Computed values

When Nb₂NiPd₉ (P4/mmm, no. 123) is calculated with r2SCAN, the magnitude of e²qQ/h at the Ni site is 36.0 MHz and the highest nuclear quadrupole resonance frequency of nickel is 18.0 MHz. When KNiAu₃(CN)₆ (P312, no. 149) is calculated with r2SCAN, the magnitude of e²qQ/h at the N site is 3.04 MHz and the highest nuclear quadrupole resonance frequency of nitrogen is 2.32 MHz. We ran r2SCAN on BaNi₂P₄ (Fddd, no. 70) and found that its magnitude of e²qQ/h at the Ni site is 7.23 MHz, its highest nuclear quadrupole resonance frequency of nickel is 3.64 MHz, its electric field gradient Vzz at P is -7.76 ×10²¹ V/m² and its ηQ(P) is 0.96. We ran r2SCAN+rVV10 on CsTlHfBr₆ (P3̄1c, no. 163) and found that its magnitude of e²qQ/h at the Br site is 108 MHz and its highest nuclear quadrupole resonance frequency of bromine is 54.8 MHz. When SrCu₄BiP₂ (P4/mmm, no. 123) is calculated with r2SCAN, the magnitude of e²qQ/h at the Cu site is 22.5 MHz, the highest nuclear quadrupole resonance frequency of copper is 11.2 MHz, the electric field gradient Vzz at Bi is -24.4 ×10²¹ V/m², the ηQ(Bi) is 0.00, the magnitude of e²qQ/h at the Bi site is 249 MHz and the highest nuclear quadrupole resonance frequency of bismuth is 41.4 MHz. When ScMn6Ge6 (P6/mmm) is calculated with r2SCAN, the magnitude of e²qQ/h at the Mn site is 38.8 MHz and the highest nuclear quadrupole resonance frequency of manganese is 10.9 MHz. When La₂ScP₃ (P3̄m1, no. 164) is calculated with r2SCAN, the magnitude of e²qQ/h at the Sc site is 1.06 MHz and the highest nuclear quadrupole resonance frequency of scandium is 0.228 MHz. We ran r2SCAN+rVV10 on C10H13BiI2O2 (C2/c) and found that its magnitude of e²qQ/h at the O site is 11.3 MHz, its highest nuclear quadrupole resonance frequency of oxygen is 3.14 MHz, its electric field gradient Vzz at I is 34.0 ×10²¹ V/m², its ηQ(I) is 0.07, its magnitude of e²qQ/h at the I site is 566 MHz and its highest nuclear quadrupole resonance frequency of iodine is 170 MHz. We ran r2SCAN on Ca2NiIr3Ge4 (P-4m2) and found that its magnitude of e²qQ/h at the Ni site is 8.35 MHz and its highest nuclear quadrupole resonance frequency of nickel is 4.18 MHz. We ran r2SCAN+rVV10 on C₁₀H₈N₂O₂ (C2/c, no. 15) and found that its magnitude of e²qQ/h at the N site is 1.59 MHz and its highest nuclear quadrupole resonance frequency of nitrogen is 1.23 MHz. When Sc₂ZrNi₉ (P6₃/mmc, no. 194) is calculated with r2SCAN, the magnitude of e²qQ/h at the Zr site is 33.4 MHz and the highest nuclear quadrupole resonance frequency of zirconium is 10.0 MHz. When V₂ZnGa (P4/mmm, no. 123) is calculated with r2SCAN, the magnitude of e²qQ/h at the Zn site is 18.3 MHz, the highest nuclear quadrupole resonance frequency of zinc is 5.49 MHz, the electric field gradient Vzz at Ga is -7.37 ×10²¹ V/m², the ηQ(Ga) is 0.00, the magnitude of e²qQ/h at the Ga site is 30.5 MHz and the highest nuclear quadrupole resonance frequency of gallium is 15.2 MHz. When NiRh₄Cu (P4/mmm, no. 123) is calculated with r2SCAN, the magnitude of e²qQ/h at the Cu site is 2.12 MHz and the highest nuclear quadrupole resonance frequency of copper is 1.06 MHz. We ran r2SCAN on GaTi₈N₄ (I4/m, no. 87) and found that its magnitude of e²qQ/h at the N site is 0.282 MHz and its highest nuclear quadrupole resonance frequency of nitrogen is 0.273 MHz. We ran r2SCAN on zirconium pyroarsenate (Pnnm, no. 58) and found that its magnitude of e²qQ/h at the As site is 93.3 MHz and its highest nuclear quadrupole resonance frequency of arsenic is 46.6 MHz. We ran r2SCAN on CaAlSi (I4₁md, no. 109) and found that its magnitude of e²qQ/h at the Al site is 4.09 MHz, its highest nuclear quadrupole resonance frequency of aluminum is 1.22 MHz, its electric field gradient Vzz at Si is 0.91 ×10²¹ V/m² and its ηQ(Si) is 0.99.